[r2SCAN] AuAgSr2O4 (C2/m, No. 12), (100) biaxial strain, ε = +0.5%: lowest zone-centre optic mode frequency (negative when imaginary) = 58.82 cm-1
[r2SCAN] Ge3Si11 (R3m), +0.8% uniaxial strain along [1-100]: lowest zone-centre optic mode frequency (negative when imaginary) = 55.82 cm-1
[PET-OMAD-S (machine-learned potential)] ZnHg2CdTe4 (R3m, No. 160): lowest zone-centre optic mode frequency (negative when imaginary) = 15.20 cm-1, average lattice thermal conductivity at 300 K = 0.767 W m-1 K-1, κ_lat ⊥ c at 300 K = 0.914 W m-1 K-1, κ_L,c(300 K) = 0.473 W m-1 K-1, average lattice thermal conductivity of the isotopically pure crystal at 300 K = 0.772 W m-1 K-1
[PET-OMAD-S (machine-learned potential)] InSc2YN4 (Cmmm, No. 65), +1% (001) biaxial strain, out-of-plane dimension fixed: lowest zone-centre optic mode frequency (negative when imaginary) = 111.5 cm-1
[PBEsol] RuPSe (P21/c, No. 14): lowest zone-centre optic mode frequency (negative when imaginary) = 133.3 cm-1, average lattice thermal conductivity at 300 K = 31.11 W m-1 K-1, average lattice thermal conductivity of the isotopically pure crystal at 300 K = 33.79 W m-1 K-1
[optB88-vdW] SnSrS2 (P4/mmm, No. 123): lowest zone-centre optic mode frequency (negative when imaginary) = -93.22 cm-1
[r2SCAN+D3(BJ)-ATM] RbHS (P21/m, No. 11), +1.5% (010) biaxial strain, out-of-plane dimension fixed: lowest zone-centre optic mode frequency (negative when imaginary) = 36.10 cm-1, average electronic part of the relative permittivity = 2.644, directionally averaged long-wavelength refractive index = 1.626
[PBEsol] ZrTa2N3 (Ima2, No. 46): lowest zone-centre optic mode frequency (negative when imaginary) = 128.7 cm-1, electron-phonon interaction constant lambda = 0.278, mean free path of electrons at 300 K = 8.952 nm
[HSE06] InSc2YN (P4/mmm, No. 123): lowest zone-centre optic mode frequency (negative when imaginary) = 113.8 cm-1
[vdW-DF2] TlRbCs2F4 (P2/m, No. 10): lowest zone-centre optic mode frequency (negative when imaginary) = 18.51 cm-1
[PBEsol] TlRbS (R3m, No. 160): lowest zone-centre optic mode frequency (negative when imaginary) = 65.10 cm-1, average electronic part of the relative permittivity = 5.687, directionally averaged long-wavelength refractive index = 2.385
[MACE-MPA-0 (machine-learned potential)] fct PtCo, +2.4% strain along [110], no Poisson relaxation: lowest zone-centre optic mode frequency (negative when imaginary) = 132.1 cm-1